## bare Cu(111) versus methylated amorphous SiO2 (a model of SiOCH), with 2.8 Si-CH3 and 1.4 OH per nm², initial uptake of TaCl5 after the inhibitor (dimethylamino)trimethylsilane (100 Pa; a full layer wherever it stays), partial pressure of the precursor: 10 Pa
transition-state theory on r2SCAN+rVV10 (no better than guessing on published processes) results
remark: this method missed its lab check on sticking probabilities; first steps on ideal surfaces, not a film's selectivity; one patch of a glass that a learned potential made; the limits are for a further step that takes 1 s or no time; the slab may have a lower form; this approach missed its lab check on selectivity
lower limit of log10 r_uptake(Cu(111)) − log10 r_uptake(SiOCH) at 400 °C: 11.7
lower limit of log10 r_uptake(Cu(111)) − log10 r_uptake(SiOCH) at 550 °C: 7.4
log10(uptake rate on Cu(111) / uptake rate on SiOCH) at 400 °C, upper limit: 13.9
log10(uptake rate on Cu(111) / uptake rate on SiOCH) at 550 °C, upper limit: 12.1